Calculated properties

- gas-phase dissociation InMe3(SMe2) → InMe3 + Me2S: CCSD(T)//ωB97X-D3(BJ) (remark: not checked against measurements) bond dissociation energy D_0 0.57 eV
- a-InGaO (In:Ga = 1:1), In atom (bonded to 5 O at 2.04 to 2.24 Å), defect-free, quenched sample 6: DFT-r2SCAN (remark: such values missed their lab check, which had only other elements; a learned potential made the glass) C_Q (e²qQ/h) of ¹¹⁵In 314 MHz, electric field gradient asymmetry parameter 0.75
- As2Se3 with an amorphous structure, reaction As-Se + NH3 → As-NH2 + H-Se of one molecule with one As-Se bond, at one 2.42 Å bond picked as typical, with the attacked As bonded to 3 Se, and the leaving Se to 2 As at an angle of 100° to the bond, with the molecule beside it, before it reacts: r2SCAN+rVV10 (remark: a learned potential made the glass) net atomic charge on the attacked As (Bader) 0.51 e, partial charge (Bader) on the leaving Se -0.34 e, Bader charge of the molecule-derived N -1.22 e, net Bader charge on the transferring H 0.44 e
- dissociative electron ionisation of an isolated WCl5(NH2) molecule into WCl4(NH2)⁺, atomic chlorine and 2 outgoing electrons: CCSD(T)//ωB97X-D3(BJ) (remark: not checked against measurements; some of this molecule's thresholds have a large triples correction) 0 K thermochemical threshold energy 10.26 eV
- O dangling bond (backed by one Al) with added H near the interface of amorphous Al2O3 on monolayer MoS2, 0.3 Å into the amorphous Al2O3 from interface 2: HSE06+D3(BJ) (remark: one site in one model; includes a wider rearrangement of the stack; a lower structure may be missing; not checked against measurements) binding energy relative to a free H atom, positive if bound, Fermi level at the gap center of 1L MoS2 4.25 eV
- MgO, Fe_Mg center, charge +1, spin 5/2, about Oh symmetry: DD-PBE0 on HSE06 geometries spin population summed over all Fe atoms 4.33 electrons, spin population summed over all Mg atoms 0.01 electrons, spin population summed over all O atoms 0.65 electrons
- amorphous Ga-Zn oxide (Ga:Zn = 1:2), Zn atom (bonded to 4 O; 2.83 Å from the defect) at interstitial H (charge -1; as a hydroxyl; nearest metals Zn at 2.5 Å, Ga at 2.5 Å, Zn at 2.6 Å, Ga at 2.7 Å and Zn at 2.8 Å): DFT-r2SCAN (remark: not checked against measurements; a learned potential made the glass; it may ionize in a larger cell; metals trap two of the electrons, and in HSE06 such forms are almost never as stable as charge +1; without the cell's charged background, about 0.2 eV higher per unit of positive charge; with the core hole its sign may differ) Zn 1s binding energy shift in the initial-state approximation, relative to the Zn mean in the pristine film 0.14 eV, Zn 1s binding energy shift without final-state effects, relative to the same atom in the absence of the defect -0.41 eV
- a-InGaO (In:Ga = 3:1), In atom (with a share of the trapped electrons; neighbours O at 2.11, 2.11, 2.26 and 2.42 Å; nearest metal Ga at 2.74 Å; 1.66 Å from the defect) at an O vacancy with one H 3.6 Å away (charge -1; as H on metal; the missing O was bonded to 3 In and 1 Ga; the metals nearest to the vacant site are Ga at 1.3 Å, In at 1.7 Å, In at 2.6 Å, In at 2.6 Å and In at 3.7 Å): LAK ΔSCF on r2SCAN geometries (remark: not checked against measurements; a learned potential made the glass; metals trap two of the electrons, and in HSE06 such forms are almost never as stable as charge +1; without the cell's charged background, about 0.2 eV higher per unit of positive charge) In 3d chemical shift in binding energy, referenced to the average of all In sites in the defect-free film -0.65 eV
- HfO2 (space group Pca2_1), Y_Hf-H_i pair, in its lowest form at each charge: DFT-HSE06 (remark: the supercell may bias an open shell's anisotropy; not checked against measurements) formation enthalpy change ΔH_f of the defect (q = +1, E_F = E_VBM) at -1.5% hydrostatic volumetric strain 181 meV, formation enthalpy change ΔH_f of the defect (q = +1, E_F = E_VBM) at +1.5% hydrostatic volumetric strain -182 meV, change in defect formation energy at -2% biaxial strain in the (001) plane for charge state +1, with the Fermi level at the VBM 316 meV, change in defect formation energy at +2% biaxial strain in the (001) plane for charge state +1, with the Fermi level at the VBM -279 meV, change in defect formation energy at -1% strain under uniaxial stress along [100], charge state +1, Fermi level at the VBM 23 meV, change in defect formation energy at +1% strain under uniaxial stress along [100], charge state +1, Fermi level at the VBM -25 meV
- cuprite (Cu2O), Zn_Cu-Zn_Cu pair, in its lowest form at each charge: HSEsol (remark: the supercell may bias an open shell's anisotropy; not checked against measurements) minimum dE_f/dε over defect orientations for biaxial tensile strain in the (001) plane, q = +1, E_F at the VBM -35 meV/%, upper bound over defect orientations of the formation energy change per unit tensile biaxial strain in the (001) plane, charge +1, Fermi level at VBM 8 meV/%, strain sensitivity of the defect formation energy under [110] uniaxial tensile stress, signed minimum over orientations (q = +1, Fermi level at VBM) -16 meV/%, upper limit over orientations of the formation energy vs. tensile strain slope, uniaxial stress along [110], charge +1, Fermi energy at the valence band edge 2 meV/%
- HfZrO4 (space group Pc), Al on Zr's site next to Y on Hf's site, polar orthorhombic phase, Hf and Zr in alternate (001) planes, charge -1, spin 1/2, about C1 symmetry, nucleus: Zr with 7 O at 2.02 to 2.40 Å, 2.4 Å from the atom with the most spin: DFT-HSE06 (remark: this charge is never the stable one; the isotropic part lacks core polarization) anisotropic component (A∥ − A_iso)/2 of the ⁹¹Zr hyperfine tensor -0.23 MHz
- RuSi (space group Pm-3m), free-standing 0.87 nm diameter [111] nanowire, 24 atoms per repeat, as Ru12Si12, 300 K, current along the wire: PBEsol on rescaled r2SCAN geometries (remark: not checked against measurements) ballistic conductance G_b with E_F shifted by -0.2 eV 5.30 G₀, ballistic conductance G_b with E_F shifted by -0.1 eV 6.58 G₀, ballistic conductance G_b with E_F shifted by +0.1 eV 6.65 G₀, ballistic conductance G_b with E_F shifted by +0.2 eV 6.34 G₀
- a-InGaO (In:Ga = 2:1), O atom (bonded to 1 In and 2 Ga at 1.87 to 2.29 Å), defect-free, quenched sample 8: DFT-r2SCAN (remark: such values missed their lab check; a learned potential made the glass) oxygen-17 quadrupolar coupling C_Q 2.37 MHz, electric field gradient asymmetry parameter 0.41
- hydroxylated hexagonal La2O3(0001) with a surface OH concentration of 10.0 × 10¹⁴ cm⁻², reaction O-H* + InMe3 → O-InMe2* + CH4 (first ligand exchange), 1.20 nm² cell: RPBE//r2SCAN+rVV10 (remark: not checked against measurements; other bonds change too) reaction energy ΔE, separated reactants → separated products -1.10 eV, reaction energy excluding product desorption (separated reactants to adsorbed products) -0.92 eV, energy of desorption of the gaseous product -0.18 eV
- H3O⁺-assisted hydrolysis of MoO2(OH)–OMoO2OH (a cluster mimicking MoO3) at the Mo–O bond in water, no further explicit waters, etchant at 1 mol/L, hydrolysis: ωB97M-V/C-PCM//B3LYP-D4 (remark: this method missed its lab check; rough, as its top isn't a saddle; the metal has fewer neighbors than in many solids, so may react far more easily than its film; the metal may hold too few waters; with so few waters the barrier may be far off; ωB97M-V's barriers on metals are below measured ones; forms with a further bridge, which can be much lower, were left out) Gibbs free energy of activation ΔG‡ at 25 °C for the greatest climb from the reactants or any previously reached minimum 79.5 kJ mol⁻¹, per-bond log10 TST rate (rate in s⁻¹) for 1 M etchant at T = 25 °C -1.1
- amorphous 10:1:1 indium-gallium-zinc oxide, O atom (bonded to 3 In; 2.60 Å from the defect) at interstitial H (charge +1; as a hydroxyl; nearest metals In at 2.7 Å, In at 2.7 Å, In at 2.7 Å, In at 3.2 Å and In at 3.2 Å): DFT-r2SCAN (remark: not checked against measurements; a learned potential made the glass; the structure isn't a minimum in HSE06; without the cell's charged background, about 0.2 eV higher per unit of positive charge; with the core hole its sign may differ) O 1s binding energy shift in the initial-state approximation, relative to the O mean in the pristine film -0.36 eV, O 1s binding energy shift without final-state effects, relative to the same atom in the absence of the defect 0.09 eV
- silicon dangling bond back-bonded to three carbon atoms near the interface of SiO2 on the polar basal faces of 4H-SiC (model #3), 0.6 Å into the 4H-SiC from interface 1, the Si face, (0001), of 4H-SiC against SiO2, total charge 0, reaction: Si• + H2O → Si-OH + H: DFT-HSE06 (remark: one path at one site in one model; the released atom ends up bonded, not free; the top is that of the reactants' approach, before the bond breaks; not checked against measurements) transition-state energy relative to the isolated neutral dangling bond and gas-phase H2O 0.12 eV
- orthorhombic Pmc2₁ MgZnO2 with Ge at 2.6×10²¹ cm⁻³ on 12.5% of Zn sites, ordered alloy, periodic array of neutral dopants, at the undoped r2SCAN lattice, site symmetry m, no spin-orbit coupling: HSE06 on r2SCAN geometries (remark: not checked against measurements; the host is distorted throughout the cell; another form is close in energy, and other methods may prefer it) conduction-band velocity normalised to the undoped value, after correction for supercell folding, at the energy to which one electron per dopant would fill the band 0.79, fraction of spectral weight remaining in the unfolded conduction band at the one-electron-per-dopant filling level 78 %, Ge character of the conduction band at the Fermi level corresponding to one electron per dopant 7.6 %, projection of the pristine host conduction band onto the atom the dopant replaces, at the Fermi energy assuming one electron per dopant 3.9 %
- reaction ZrHCpCl2* + H* → ZrCpCl2* + H2* on Al-terminated D023-ZrAl3(110): RPBE//rev-vdW-DF2 (remark: a lower minimum lies just before the saddle) transition-state energy relative to the separately adsorbed reactants 1.45 eV
- (V_N + F) near the interface of GaN(0001) with overlying Al2O3, 6.2 Å into the GaN from interface 2, the N face, (000-1), of GaN against Al2O3: DFT-HSE06 (remark: one site in one model; not checked against measurements) energy gain on capture of a free F atom (positive if bound) without change of the charge state +2 6.21 eV, energy gain on capture of a free F atom (positive if bound) without change of the charge state +1 3.71 eV, energy gain on capture of a free F atom (positive if bound) without change of the charge state 0 4.32 eV, binding energy of F in the p-type limit (E_F at the GaN VBM, free-atom reference, positive if bound) 5.78 eV, E_b vs. free F atom (E_F = E_v + E_g/2 in GaN, > 0 if bound) 4.96 eV, F binding energy E_b (free-atom reference, positive if bound, E_F at the GaN CBM) 4.22 eV
- Cl substituted on the Co sublattice at the Si-terminated CoSi2(111) ‖ Ta-terminated WC-type TaN(0001) coincidence interface, substituting for Co 0.5 Å from the interface plane, one solute atom per 0.86 nm², matched at 7:12 surface cells, rotated by 10.9°, TaN strained by -2.2% and -2.2%: DFT-r2SCAN (remark: not checked against measurements; an idealized interface, with no sites tried inside the TaN) energy change on moving the solute from a substitutional site in bulk CoSi2 to the segregation site 0.64 eV
- the aqueous cleavage of the Si-Si bond of SiF2-Si on an edge of a ten-atom cage cut from silicon and capped with H, as on a (100) face (a cluster model of silicon) by F⁻ with NH4⁺, 3 further explicit waters, etchant at 1 mol/L, its parts already together, associative path: ωB97M-V/SMD//B3LYP-D4 (remark: this method missed its lab check) product-complex free energy at 25 °C, referenced to the free reactants -112.3 kJ mol⁻¹
- bixbyite In2O3 (space group Ia-3), Br on O's site, charge +2, spin 1/2, about C1 symmetry, nucleus: Br with 1 O at 2.36 Å and 4 In at 2.48 to 2.97 Å, part of the defect, 2.36 Å from the atom with the most spin: DFT-HSE06 ⁷⁹Br quadrupole coupling χ = eQV_zz/h 180 MHz, asymmetry parameter η 0.11, local spin population from Voronoi analysis 0.215 electrons, N_s↑ − N_s↓ in the atom's PAW sphere 0.012 electrons, PAW-sphere p spin population of the atom 0.163 electrons, d-orbital spin population in the atom's PAW sphere 0.004 electrons
- Ni3Si (space group Pm-3m), dissolved Mg, rich limits set by the pure elements or spontaneous vacancies, ignoring other compounds: RPBE on r2SCAN geometries (remark: not checked against measurements) equilibrium E_a for interstitial diffusion from the ground-state site, Ni-rich 5.35 eV, equilibrium E_a for interstitial diffusion from the ground-state site, Si-rich 4.93 eV
- zinc-blende GaAs (space group F-43m), interstitial Ru, net spin 1 μB at charge +1 and 2 μB at charge 0: HISS (remark: from an extrapolated curve; such barriers missed their lab check, and real ones can be far lower) classical barrier for hole capture at charge state 0 (configuration-coordinate diagram) 0.30 eV
- thermal atomic layer deposition of platinum on Pt(111) from platinum acetylacetonate (Pt(acac)2) and HCOOH, doses: 10 Pa for 2 s then 100 Pa for 10 s, with 5 s purges, acac: acetylacetonate: a mean-field microkinetic model on rev-vdW-DF2 (worse than guessing on published processes) (remark: this model missed its lab check; the model has no sink for the precursor's carbon, so any that stays limits growth; no growth of Pt, with solid C favoured; that may be false, as this functional puts deposition too far uphill) net GPC (Pt, 100 °C) 0.00 atoms/nm², net GPC (Pt, 200 °C) 0.00 atoms/nm²
- wurtzite GaN (space group P63mc), interstitial W, charge 0: DFT-r2SCAN (remark: metastable, as the same atoms form a lower defect) QTAIM charge of a single N atom 4.2 Å away from the defect centre -1.61 e, QTAIM charge of a single N atom 4.3 Å away from the defect centre -1.61 e
- aqueous conversion of [VF5(H2O)]⁻ (octahedral, doublet) to [VF5]⁻ (trigonal bipyramidal, doublet), balanced by liquid water: PBE0-D3(BJ)/SMD//B3LYP-D4 with no outer waters (remark: not checked against measurements) standard Gibbs free energy change at 25 °C 7.9 kJ mol⁻¹
- Mg/W co-doped tetragonal HfO2 (P42/nmc) with 6.25% Mg and 6.25% W on the cation sites, stress-free, one quasi-random Hf28Mg2W2O64 cell: DFT-PBEsol (remark: not checked against measurements; the tetragonal cell is distorted, and is tetragonal only on average) shortest pseudocubic lattice parameter 5.040 Å, pseudocubic lattice parameter b_pc, with a_pc ≤ b_pc ≤ c_pc 5.050 Å, long-axis lattice parameter of the pseudocubic cell 5.218 Å
- the aqueous reaction HF + Ga(OH)2(OGaCl2(H2O))(H2O) → GaFCl2(H2O) + Ga(OH)3(H2O), undissociated molecules at 1 mol/L in pure water, no explicit solvent: r2SCAN-D4/SMD//B3LYP-D4 (remark: checked against only a few measurements; the continuum hydrates HF too weakly) G(products) − G(reactants) at 25 °C 7.7 kJ mol⁻¹
- monoclinic HfO2(010) sandwiched between TiN(001) electrodes with an excess of 7.5 O atoms/nm², Ti atom (bonded to 5 N at 2.06 to 2.14 Å and 1 O at 2.10 Å; bonded to the added O; 2.3 Å into the electrode from the electrode's outer plane) at interstitial O (0.3 Å into the electrode from the electrode's outer plane) in a stack: r2SCAN ΔSCF (remark: atoms' shifts narrowly missed their lab check; one small model of the interface; includes a wider rearrangement of the stack; atoms move off their sites) Ti 2p3/2 XPS peak position in binding energy (E_F = 0, calibrated to one measured peak) 455.49 eV, Ti 2p CLS vs. the average BE in the defect-free electrode interior 0.34 eV
- α-quartz SiO2 (space group P3_221), C_Si-Ga_Si pair, in its lowest form at each charge: DFT-r2SCAN (remark: the supercell may bias an open shell's anisotropy; not checked against measurements) lowest eigenvalue of the elastic dipole tensor in charge state 0 (positive for lattice expansion) -5.3 eV, P_2 (q = 0), elastic dipole tensor eigenvalue with P_1 ≤ P_2 ≤ P_3 (positive for expansion) -0.5 eV, largest principal value of the elastic dipole tensor in charge state 0 (positive for lattice expansion) 6.7 eV